| crystal | space group | case | method | remark | result |
|---|---|---|---|---|---|
| MoW$_2$Ta$_2$ | I4mm, No. 107 | $\mathrm{Nb_{Ta}}$ (next to 4 Mo, 5 Ta and 5 W), under +3% of biaxial strain in the (001) plane, 25% Nb | DFT-LDA | - | near-Fermi-level density of states (DOS, window half-width ≈ 0.4 eV) 0.590 states/eV per atom |
| NbTaHfC$_3$ | P3m1, No. 156 | $\mathrm{Zr_{Ta}}$, 1 in 4 | SCAN | - | near-Fermi-level density of states (DOS, window half-width ≈ 0.4 eV) 0.262 states/eV per atom |
| Al$_3$Zr | C2/m, No. 12 | $\mathrm{Cd_{Al}}$ (site 3 of 3), 1 in 24 | r2SCAN meta-GGA | - | near-Fermi-level density of states (DOS, window half-width ≈ 0.4 eV) 0.253 states/eV per atom |
| WNbS$_4$ | P$\bar{6}$m2, No. 187 | $\mathrm{Br_{S}}$ (next to 3 W), 1 in 16 | DFT (PBE) | - | near-Fermi-level density of states (DOS, window half-width ≈ 0.4 eV) 0.359 states/eV per atom |
| rock-salt YP | - | $\mathrm{La_{Y}}$, 1 in 16 | DFT (PBEsol) | - | near-Fermi-level density of states (DOS, window half-width ≈ 0.4 eV) 0.120 states/eV per atom |
| β-TiCl$_3$ | - | - | PBE+D3(BJ) | doubtful | near-Fermi-level density of states (DOS, window half-width ≈ 0.4 eV) 0.495 states/eV per atom; spin polarization P close to the Fermi level 15.41 % |
| WTaN$_2$ | Pmm2, No. 25 | $\mathrm{Sb_{Ta}}$, 1 in 8 | DFT (PBEsol) | - | near-Fermi-level density of states (DOS, window half-width ≈ 0.4 eV) 0.331 states/eV per atom |
| WNbSSe$_3$ | P3m1, No. 156 | $\mathrm{As_{Se}}$ (site 3 of 6), 16.7% As | r2SCAN meta-GGA | - | near-Fermi-level density of states (DOS, window half-width ≈ 0.4 eV) 0.564 states/eV per atom |